Relaxed structures from a DFT study of these cases:
- N on Si's site with added H near the interface of Si3N4 on Si(001)
- N on Si's site near the interface of Si3N4 on Si(001)

They can include metastable forms and reference structures, such as a clean host or a free molecule. Learned potentials proposed many of the starting structures, and made any amorphous part.

A periodic cell (H18N73Si162, charge -1), relaxed in r2SCAN:
253
Lattice="11.5491 0 0 0 11.5491 0 0.5542 0.4135 28.1478" pbc="T T T"
N 6.871 3.526 0.023
Si 6.575 8.946 0.048
N 11.409 5.025 0.078
N 6.563 10.634 0.111
H 0.137 5.976 0.29
N 4.054 3.931 0.45
N 4.171 0.22 0.56
Si 9.724 0.451 0.802
Si 9.936 4.553 0.98
Si 9.734 8.46 0.97
Si 2.495 3.46 1.142
Si 5.655 3.797 1.215
Si 2.563 11.519 1.234
Si 2.837 7.724 1.338
Si 5.66 11.414 1.409
Si 5.233 7.829 1.558
Si 9.981 2.361 2.227
Si 2.148 5.66 2.351
Si 9.789 6.381 2.383
Si 5.907 5.802 2.523
Si 9.651 10.194 2.489
Si 6.007 1.915 2.584
Si 2.187 9.639 2.583
Si 2.284 1.804 2.705
Si 5.743 9.679 2.937
Si 8.052 2.153 3.744
Si 0.209 6.045 3.71
Si 0.22 2.14 3.799
Si 7.898 6.041 3.793
Si 0.123 9.877 3.781
Si 3.986 5.764 3.903
Si 7.852 9.838 3.976
Si 4.16 1.923 4.066
Si 3.864 9.729 4.231
Si 0.208 4.1 5.127
Si 7.955 4.069 5.144
Si 0.189 0.217 5.215
Si 0.201 7.913 5.153
Si 7.92 0.261 5.254
Si 4.069 3.919 5.319
Si 3.973 7.694 5.337
Si 7.889 7.873 5.275
Si 4.027 0.115 5.51
Si 9.86 4.049 6.544
Si 9.84 0.173 6.634
Si 2.087 4.019 6.588
Si 6.04 4.02 6.586
Si 2.046 7.833 6.642
Si 5.954 7.825 6.624
Si 9.864 7.837 6.583
Si 2.037 0.194 6.715
Si 6.032 0.178 6.711
Si 2.07 2.145 8.02
Si 5.997 2.139 8.013
Si 9.848 2.149 7.955
Si 2.086 5.915 7.994
Si 5.991 5.919 7.99
Si 9.864 5.927 7.985
Si 5.995 9.743 7.999
Si 9.86 9.75 7.978
Si 2.096 9.757 8.006
Si 4.032 2.143 9.343
Si 7.938 2.146 9.342
Si 4.033 5.926 9.332
Si 7.918 5.93 9.334
Si 7.927 9.711 9.337
Si 4.043 9.771 9.343
Si 11.726 2.147 9.399
Si 0.218 5.886 9.411
Si 0.214 9.752 9.41
Si 4.058 0.173 10.646
Si 7.939 11.7 10.58
Si 0.245 0.194 10.703
Si 4.03 7.829 10.725
Si 4.037 4.05 10.752
Si 7.894 4.063 10.752
Si 7.885 7.803 10.756
Si 11.756 7.8 10.784
Si 0.263 4.015 10.858
Si 6.033 0.254 11.907
Si 9.826 11.681 11.969
Si 2.18 0.267 12.073
Si 5.948 3.988 12.113
Si 9.823 4.061 12.109
Si 5.927 7.812 12.128
Si 9.808 7.78 12.127
Si 2.144 7.81 12.167
Si 2.224 3.966 12.274
Si 5.97 9.889 13.248
Si 9.779 2.059 13.285
Si 2.09 9.853 13.339
Si 5.729 2.038 13.377
Si 9.795 9.767 13.354
Si 5.874 5.875 13.583
Si 9.799 5.912 13.61
Si 2.318 2.039 13.713
Si 2.159 5.908 13.662
Si 7.774 2.02 14.448
Si 11.707 1.998 14.575
Si 4.054 10.176 14.562
Si 7.847 9.768 14.66
Si 11.703 9.794 14.712
Si 7.797 5.858 14.937
Si 11.751 5.915 15.008
N 3.25 1.988 15.142
Si 4.028 6.009 15.192
Si 4.08 8.332 15.927
Si 7.816 11.762 15.891
Si 3.819 0.602 15.962
Si 7.829 3.722 16.03
Si 11.596 11.732 16.035
Si 11.685 3.762 16.078
Si 7.732 7.904 16.137
Si 11.804 7.987 16.236
Si 5.914 0.283 17.24
H 9.586 9.809 17.157
Si 9.632 0.677 17.281
Si 9.758 3.143 17.268
Si 3.942 4.249 17.314
Si 9.703 8.316 17.298
Si 5.842 8.621 17.405
Si 2.318 8.714 17.365
Si 1.966 11.798 17.38
Si 6.172 3.241 17.643
Si 1.742 3.281 17.725
N 5.907 10.253 18.063
N 2.091 10.256 18.26
N 6.269 1.583 18.427
N 1.576 1.637 18.494
N 2.738 7.438 18.51
N 5.611 7.481 18.721
H 6.615 10.273 18.805
N 9.783 4 18.871
N 6.675 4.362 18.94
N 1.27 4.533 18.927
H 6.423 6.912 18.935
H 11.542 7.186 18.885
N 3.999 5.066 19.234
Si 4.153 6.88 19.347
N 11.105 9.898 19.446
Si 9.895 11.164 19.393
Si 1.32 7.344 19.502
Si 9.799 8.717 19.603
Si 8.229 4.075 19.673
Si 11.291 4.246 19.755
Si 1.221 10.156 19.775
Si 0.749 1.364 20.046
Si 5.387 4.285 20.137
N 8.724 10.075 20.125
N 10.64 0.863 20.25
Si 6.416 1.681 20.175
Si 2.403 4.892 20.219
H 10.02 1.649 20.411
N 1.609 8.731 20.529
N 7.813 2.623 20.611
N 5.098 2.704 20.666
N 0.488 2.928 20.654
N 1.717 6.335 20.781
H 4.008 10.276 20.84
N 1.568 11.533 20.809
N 9.285 7.758 20.986
H 6.15 8.719 20.968
N 8.381 5.049 21.1
N 4.119 7.127 21.121
N 10.938 5.068 21.272
N 5.991 0.559 21.474
H 6.504 5.795 21.53
Si 2.551 7.72 21.496
N 5.75 5.121 21.588
Si 8.347 9.216 21.596
N 3.095 4.377 21.739
Si 9.588 6.152 21.683
N 6.615 9.209 21.732
N 3.987 10.395 21.856
Si 11.243 3.49 22.04
Si 8.298 3.58 21.991
Si 4.891 1.789 22.126
Si 4.269 5.699 22.178
Si 2.648 11.471 22.204
N 3.175 1.575 22.332
Si 5.7 10.572 22.272
N 9.783 2.772 22.378
H 11.594 8.758 22.464
Si 2.508 3.106 22.791
H 11.033 11.564 22.791
N 11.315 7.971 23.039
N 2.426 8.071 23.089
N 0.83 3.049 23.203
N 8.966 9.532 23.23
N 9.3 6.412 23.421
N 7.99 3.801 23.706
N 8.232 0.935 23.848
N 5.449 2.024 23.788
Si 9.826 8.081 23.825
N 2.111 10.835 23.79
N 10.903 11.515 23.802
Si 9.109 2.408 23.899
N 4.23 5.939 23.882
Si 1.116 7.429 23.915
N 6.057 10.819 23.983
N 1.371 5.784 24.067
H 4.456 7.923 24.21
Si 9.239 11.072 24.171
N 3.103 3.529 24.324
Si 2.683 9.244 24.294
Si 6.596 0.875 24.427
H 0.609 5.269 24.498
Si 8.4 5.319 24.475
Si 2.836 5.195 24.724
N 4.316 8.818 24.669
Si 11.996 2.741 24.826
Si 0.813 11.534 24.762
N 7.05 6.295 24.872
Si 4.475 2.788 25.04
Si 5.502 5.637 24.998
N 10.289 2.507 25.061
N 1.421 8.43 25.308
Si 5.57 9.765 25.272
N 1.309 1.484 25.517
N 10.113 8.394 25.548
N 5.244 4.133 25.764
N 8.822 10.83 25.848
N 11.958 4.081 25.889
N 9.123 4.877 26.006
N 11.909 10.71 26.138
N 6.589 1.003 26.172
Si 10.318 3.717 26.243
N 3.937 1.729 26.293
N 6.994 8.834 26.27
Si 11.681 9.032 26.254
Si 6.775 7.071 26.431
Si 8.832 9.218 26.351
N 2.826 5.323 26.463
N 5.197 6.513 26.547
N 4.754 10.578 26.5
Si 2.32 1.712 26.93
Si 5.048 0.631 26.988
H 4.057 10.03 26.989
Si 8.014 11.933 27.024
Si 1.427 4.569 27.149
Si 4.455 5.051 27.055
H 10.276 3.246 27.624
Si 8.596 5.078 27.678
N 7.799 6.577 27.673
Si 12.012 11.072 27.82
N 9.049 1.319 27.893
N 2.073 3.177 27.926
N 11.617 9.242 28.019
N 2.054 11.88 27.985
H 7.769 2.973 28.124
H 8.382 7.307 28.071
H 3.015 8.321 28.052
N 8.856 8.995 28.06

A periodic cell (H18N73Si162, charge -1), relaxed in r2SCAN:
253
Lattice="11.5491 0 0 0 11.5491 0 0.5542 0.4135 28.1478" pbc="T T T"
N 6.852 3.528 0.026
Si 6.565 8.944 0.046
N 11.396 5.026 0.074
N 6.553 10.634 0.117
H 0.114 5.98 0.284
N 4.03 3.938 0.452
N 4.149 0.213 0.56
Si 9.709 0.452 0.805
Si 9.923 4.548 0.978
Si 9.723 8.461 0.968
Si 2.471 3.467 1.143
Si 5.631 3.798 1.215
Si 2.54 11.521 1.238
Si 2.8 7.728 1.342
Si 5.637 11.41 1.411
Si 5.201 7.83 1.547
Si 9.954 2.36 2.232
Si 2.112 5.666 2.363
Si 9.76 6.378 2.38
Si 5.869 5.803 2.517
Si 9.622 10.193 2.491
Si 5.974 1.914 2.583
Si 2.146 9.641 2.592
Si 2.252 1.809 2.706
Si 5.701 9.675 2.933
Si 8.014 2.154 3.742
Si 0.164 6.045 3.729
Si 0.184 2.137 3.81
Si 7.856 6.04 3.78
Si 0.078 9.871 3.8
Si 3.953 5.765 3.906
Si 7.808 9.84 3.964
Si 4.126 1.923 4.068
Si 3.827 9.727 4.234
Si 0.155 4.096 5.142
Si 7.901 4.071 5.138
Si 0.137 0.215 5.23
Si 7.866 0.26 5.248
Si 0.129 7.91 5.186
Si 4.023 3.918 5.322
Si 3.925 7.692 5.342
Si 7.817 7.873 5.255
Si 3.981 0.115 5.512
Si 9.771 0.172 6.64
Si 2.04 4.016 6.593
Si 5.992 4.018 6.591
Si 9.79 4.048 6.551
Si 1.998 7.829 6.646
Si 5.904 7.822 6.634
Si 9.749 7.837 6.595
Si 1.99 0.191 6.72
Si 5.984 0.177 6.715
Si 2.012 2.141 8.024
Si 5.938 2.137 8.02
Si 9.762 2.148 7.963
Si 2.027 5.912 7.998
Si 5.93 5.912 8.002
Si 9.75 5.923 7.995
Si 5.934 9.744 8.01
Si 2.038 9.752 8.007
Si 9.742 9.752 7.989
Si 3.978 5.919 9.342
Si 3.975 2.139 9.35
Si 7.855 2.142 9.379
Si 11.647 2.146 9.377
Si 7.818 5.892 9.402
Si 11.672 5.91 9.364
Si 7.823 9.745 9.41
Si 11.666 9.718 9.358
Si 3.988 9.769 9.351
Si 11.655 11.694 10.612
Si 3.965 0.171 10.658
Si 7.793 0.2 10.696
Si 3.986 7.825 10.73
Si 3.948 4.043 10.764
Si 11.686 4.053 10.784
Si 7.827 7.797 10.786
Si 11.703 7.798 10.767
Si 7.758 4.007 10.855
Si 2.008 0.244 11.953
Si 9.757 11.676 11.975
Si 5.855 0.282 12.064
Si 9.755 4.049 12.115
Si 9.774 7.773 12.129
Si 2.062 3.985 12.173
Si 2.095 7.814 12.155
Si 5.875 7.797 12.153
Si 5.771 3.948 12.262
Si 9.824 2.048 13.296
Si 2.062 9.877 13.303
Si 5.946 9.855 13.292
Si 2.309 2.026 13.431
Si 9.784 9.76 13.357
Si 2.128 5.895 13.631
Si 5.834 5.884 13.638
Si 9.784 5.904 13.608
Si 5.673 2.036 13.734
Si 7.861 1.99 14.52
Si 11.807 2.011 14.521
Si 4.018 10.171 14.562
Si 7.855 9.744 14.677
Si 11.71 9.803 14.703
Si 7.802 5.829 14.942
Si 11.751 5.924 15.002
N 4.864 1.95 15.25
Si 3.993 6.021 15.212
Si 4.128 8.345 15.943
Si 7.886 11.713 15.941
Si 4.189 0.56 15.999
Si 11.681 11.759 16
Si 7.87 3.713 16.062
Si 11.726 3.762 16.053
Si 7.781 7.866 16.139
Si 11.838 8.002 16.23
H 9.602 9.804 17.155
Si 2.074 0.332 17.318
Si 9.726 0.676 17.271
Si 9.805 3.142 17.265
Si 4 4.25 17.332
Si 9.746 8.314 17.299
Si 5.926 8.556 17.44
Si 2.371 8.736 17.352
Si 6.05 11.678 17.381
Si 6.179 3.168 17.606
Si 1.769 3.324 17.733
N 6.104 10.122 18.215
N 2.179 10.318 18.204
N 6.325 1.533 18.456
N 1.63 1.673 18.478
N 2.78 7.448 18.498
N 5.663 7.355 18.687
H 6.391 6.649 18.751
N 9.813 3.994 18.869
N 6.693 4.322 18.926
N 1.284 4.567 18.918
H 11.579 7.216 18.878
H 6.875 10.082 18.892
N 4.01 5.049 19.232
Si 4.182 6.858 19.338
N 11.177 9.903 19.416
Si 9.968 11.17 19.38
Si 1.362 7.368 19.487
Si 9.863 8.723 19.601
Si 8.247 4.064 19.663
Si 1.297 10.189 19.727
Si 11.311 4.26 19.752
Si 0.801 1.383 20.031
Si 5.413 4.268 20.126
N 8.799 10.087 20.125
N 10.698 0.871 20.249
Si 6.45 1.674 20.194
Si 2.414 4.904 20.225
H 10.069 1.651 20.406
N 1.683 8.765 20.492
N 7.843 2.62 20.62
N 0.528 2.947 20.646
N 5.122 2.693 20.67
N 1.739 6.36 20.774
H 4.04 10.277 20.843
N 1.629 11.554 20.779
N 9.326 7.766 20.981
H 6.19 8.728 20.953
N 8.405 5.053 21.085
N 4.148 7.127 21.112
N 10.962 5.076 21.271
N 6.021 0.562 21.495
H 6.515 5.798 21.505
Si 2.588 7.742 21.483
N 5.77 5.115 21.575
Si 8.388 9.225 21.586
N 3.107 4.385 21.739
Si 9.607 6.157 21.677
N 6.655 9.223 21.714
N 4.016 10.396 21.859
Si 11.266 3.494 22.034
Si 8.321 3.59 21.986
Si 4.913 1.79 22.134
Si 4.292 5.699 22.17
Si 2.676 11.476 22.199
N 3.198 1.579 22.338
Si 5.73 10.572 22.274
N 9.806 2.781 22.378
H 11.6 8.78 22.478
Si 2.525 3.108 22.79
H 11.035 11.579 22.789
N 11.325 7.979 23.035
N 2.437 8.084 23.077
N 0.846 3.047 23.198
N 8.984 9.538 23.229
N 9.31 6.416 23.417
N 8.004 3.806 23.699
N 5.461 2.027 23.798
Si 9.836 8.084 23.824
N 2.121 10.843 23.782
N 10.911 11.522 23.801
N 8.241 0.941 23.852
Si 9.121 2.412 23.895
N 4.244 5.94 23.875
Si 1.13 7.434 23.903
N 6.074 10.816 23.987
N 1.383 5.79 24.053
H 4.462 7.924 24.205
Si 9.248 11.077 24.175
N 3.113 3.534 24.323
Si 2.691 9.251 24.288
Si 6.605 0.875 24.432
H 0.619 5.278 24.488
Si 8.408 5.322 24.473
Si 2.845 5.2 24.717
N 4.323 8.819 24.665
Si 12.002 2.747 24.821
Si 0.822 11.54 24.758
N 7.056 6.296 24.874
Si 4.48 2.79 25.045
Si 5.508 5.637 24.999
N 10.296 2.51 25.06
N 1.427 8.435 25.299
Si 5.575 9.765 25.273
N 1.312 1.49 25.515
N 10.116 8.396 25.548
N 5.245 4.137 25.771
N 11.96 4.094 25.876
N 8.824 10.833 25.852
N 9.12 4.873 26.009
N 11.915 10.713 26.133
N 6.584 1 26.177
Si 10.323 3.72 26.241
Si 11.684 9.035 26.248
N 3.934 1.733 26.297
N 6.993 8.835 26.27
Si 6.777 7.073 26.432
Si 8.833 9.22 26.352
N 2.822 5.332 26.457
N 5.198 6.516 26.546
N 4.749 10.576 26.496
Si 2.315 1.719 26.931
Si 5.039 0.628 26.989
H 4.052 10.027 26.981
Si 8.007 11.932 27.029
Si 1.422 4.579 27.142
Si 4.447 5.059 27.055
H 10.298 3.247 27.622
Si 8.584 5.073 27.679
N 7.795 6.576 27.677
Si 12.001 11.077 27.816
N 9.037 1.326 27.895
N 2.061 3.185 27.922
N 11.606 9.248 28.015
N 2.039 11.888 27.985
H 7.747 2.974 28.127
H 8.383 7.304 28.073
H 2.972 8.32 28.057
N 8.847 8.995 28.06

A periodic cell (H18N73Si162, charge -1), relaxed in r2SCAN:
253
Lattice="11.5491 0 0 0 11.5491 0 0.5542 0.4135 28.1478" pbc="T T T"
N 6.873 3.53 0.021
Si 6.57 8.947 0.04
N 11.409 5.027 0.087
N 6.56 10.636 0.111
H 0.131 5.983 0.283
N 4.053 3.931 0.456
N 4.17 0.224 0.567
Si 9.723 0.451 0.798
Si 9.93 4.561 0.977
Si 9.726 8.463 0.967
Si 2.495 3.457 1.142
Si 5.656 3.799 1.211
Si 2.562 11.517 1.234
Si 2.842 7.722 1.334
Si 5.661 11.415 1.408
Si 5.237 7.831 1.557
Si 9.984 2.366 2.217
Si 2.153 5.66 2.349
Si 9.79 6.388 2.382
Si 5.913 5.805 2.52
Si 9.654 10.197 2.487
Si 6.014 1.917 2.578
Si 2.193 9.637 2.58
Si 2.289 1.804 2.704
Si 5.749 9.68 2.935
Si 8.06 2.159 3.734
Si 0.215 6.051 3.703
Si 0.224 2.147 3.789
Si 7.905 6.048 3.794
Si 0.13 9.88 3.771
Si 3.994 5.768 3.899
Si 7.859 9.841 3.973
Si 4.169 1.927 4.059
Si 3.872 9.731 4.227
Si 0.22 4.105 5.117
Si 7.968 4.073 5.138
Si 0.215 7.919 5.144
Si 0.202 0.222 5.199
Si 7.932 0.268 5.242
Si 4.082 3.922 5.313
Si 3.987 7.698 5.333
Si 7.904 7.881 5.277
Si 4.04 0.12 5.502
Si 9.877 4.055 6.536
Si 9.857 0.179 6.615
Si 2.1 4.024 6.578
Si 6.056 4.025 6.578
Si 2.06 7.841 6.634
Si 5.968 7.834 6.622
Si 9.887 7.849 6.58
Si 2.049 0.201 6.7
Si 6.048 0.186 6.698
Si 9.875 2.148 7.939
Si 2.088 2.149 8.007
Si 6.021 2.143 8.002
Si 2.101 5.922 7.981
Si 6.012 5.924 7.982
Si 9.888 5.934 7.974
Si 2.114 9.768 7.992
Si 6.016 9.758 7.992
Si 9.891 9.769 7.969
Si 4.054 2.148 9.324
Si 7.969 2.144 9.322
Si 4.05 5.939 9.315
Si 7.945 5.94 9.321
Si 7.958 9.719 9.319
Si 4.059 9.786 9.329
Si 0.2 2.148 9.39
Si 0.241 5.897 9.404
Si 0.245 9.783 9.41
Si 4.094 0.187 10.639
Si 7.994 11.701 10.566
Si 0.302 0.222 10.732
Si 4.07 4.056 10.724
Si 7.945 4.06 10.719
Si 4.048 7.846 10.703
Si 7.907 7.817 10.74
Si 0.282 4.013 10.843
Si 0.213 7.824 10.76
Si 6.081 0.234 11.877
Si 9.869 11.683 11.974
Si 2.259 0.31 12.124
Si 5.998 3.997 12.055
Si 9.855 4.058 12.108
Si 5.946 7.824 12.104
Si 9.823 7.785 12.116
Si 2.148 7.852 12.124
Si 2.254 3.999 12.245
Si 5.99 9.892 13.248
Si 5.804 2.04 13.304
Si 9.846 2.056 13.292
Si 2.102 9.871 13.342
Si 9.813 9.764 13.353
Si 5.902 5.874 13.516
Si 9.809 5.916 13.6
Si 2.142 5.951 13.586
Si 2.433 2.131 13.755
Si 7.818 2.015 14.453
Si 11.79 2.023 14.603
Si 4.064 10.154 14.569
Si 7.864 9.751 14.664
Si 11.718 9.793 14.715
Si 7.8 5.842 14.917
Si 4.02 5.881 15.038
Si 11.765 5.925 14.989
N 3.42 2.161 15.303
Si 4.089 8.255 15.924
Si 7.828 11.746 15.889
Si 3.866 0.564 16.041
Si 7.829 3.715 16.036
Si 11.606 11.734 16.029
Si 11.674 3.788 16.098
Si 7.746 7.877 16.132
Si 11.825 7.985 16.238
Si 3.811 3.527 16.453
H 9.595 9.795 17.132
Si 9.642 0.683 17.279
Si 9.75 3.153 17.263
Si 9.718 8.304 17.292
Si 5.952 11.777 17.283
Si 5.85 8.553 17.414
Si 2.34 8.687 17.382
Si 1.949 11.793 17.404
Si 6.12 3.177 17.586
Si 1.741 3.294 17.742
N 5.92 10.192 18.067
N 2.101 10.25 18.257
N 6.262 1.539 18.437
N 1.554 1.63 18.498
N 2.748 7.438 18.537
N 5.622 7.432 18.733
H 6.585 10.195 18.847
N 9.768 4 18.86
N 6.602 4.313 18.898
N 1.296 4.529 18.943
H 6.398 6.791 18.865
H 11.558 7.19 18.903
N 3.988 5.099 19.406
Si 4.159 6.836 19.384
N 11.11 9.896 19.436
Si 9.896 11.159 19.393
Si 1.334 7.338 19.531
Si 8.183 4.065 19.639
Si 9.803 8.715 19.596
Si 11.292 4.245 19.749
Si 1.226 10.151 19.782
Si 0.733 1.359 20.058
Si 5.335 4.286 20.146
N 8.722 10.071 20.109
Si 6.394 1.678 20.185
Si 2.443 4.897 20.245
N 10.625 0.852 20.265
H 10.005 1.635 20.445
N 1.617 8.736 20.547
N 7.793 2.624 20.599
N 5.074 2.69 20.671
N 0.465 2.922 20.653
N 1.726 6.337 20.811
N 1.564 11.532 20.812
H 3.986 10.244 20.864
N 9.281 7.761 20.975
H 6.114 8.664 21.029
N 8.362 5.052 21.06
N 4.144 7.164 21.169
N 10.925 5.071 21.262
N 5.98 0.557 21.488
Si 2.569 7.724 21.517
N 5.758 5.08 21.631
H 6.502 5.764 21.569
Si 8.335 9.216 21.583
Si 9.569 6.149 21.66
N 6.607 9.214 21.731
N 3.069 4.373 21.795
N 3.975 10.393 21.875
Si 11.228 3.494 22.038
Si 8.274 3.592 21.971
Si 4.871 1.791 22.134
Si 4.272 5.694 22.19
Si 2.637 11.471 22.218
Si 5.689 10.572 22.278
N 3.158 1.571 22.357
N 9.761 2.782 22.366
H 11.592 8.747 22.454
Si 2.49 3.105 22.82
H 11.025 11.565 22.792
N 11.306 7.973 23.043
N 2.411 8.074 23.107
N 0.806 3.044 23.209
N 8.957 9.54 23.218
N 9.276 6.419 23.4
N 7.975 3.813 23.693
N 8.217 0.942 23.845
N 5.434 2.028 23.797
Si 9.812 8.085 23.813
N 2.095 10.835 23.802
N 10.89 11.521 23.803
Si 9.09 2.419 23.887
N 4.215 5.938 23.899
Si 1.102 7.428 23.924
N 6.046 10.821 23.991
N 1.352 5.785 24.089
H 4.439 7.923 24.225
Si 9.225 11.079 24.164
Si 2.667 9.244 24.308
Si 6.583 0.879 24.429
N 3.074 3.523 24.36
H 0.59 5.272 24.521
Si 8.383 5.329 24.462
Si 2.822 5.197 24.734
N 4.302 8.819 24.686
Si 11.977 2.739 24.832
Si 0.797 11.535 24.767
N 7.036 6.302 24.874
Si 5.489 5.637 25.004
N 10.267 2.515 25.055
Si 4.462 2.791 25.051
N 1.406 8.428 25.32
Si 5.557 9.768 25.277
N 1.289 1.482 25.528
N 10.097 8.393 25.541
N 5.237 4.133 25.775
N 8.81 10.833 25.843
N 11.942 4.074 25.904
N 9.112 4.892 25.995
N 11.889 10.71 26.142
N 6.581 1.007 26.176
Si 10.297 3.723 26.236
N 3.927 1.726 26.302
N 6.985 8.836 26.276
Si 11.665 9.031 26.254
Si 8.822 9.221 26.345
Si 6.766 7.073 26.434
N 2.816 5.327 26.477
N 4.751 10.578 26.513
N 5.19 6.513 26.559
Si 2.309 1.711 26.933
Si 5.043 0.633 26.992
H 4.044 10.036 26.991
Si 8.008 11.934 27.02
Si 4.446 5.054 27.06
Si 1.419 4.567 27.155
H 10.228 3.253 27.617
Si 8.592 5.087 27.67
N 7.79 6.581 27.678
Si 12.006 11.069 27.821
N 9.045 1.315 27.895
N 2.066 3.176 27.934
N 11.611 9.239 28.021
N 2.048 11.876 27.99
H 7.769 2.976 28.118
H 8.38 7.312 28.065
H 3.017 8.321 28.05
N 8.852 8.999 28.057
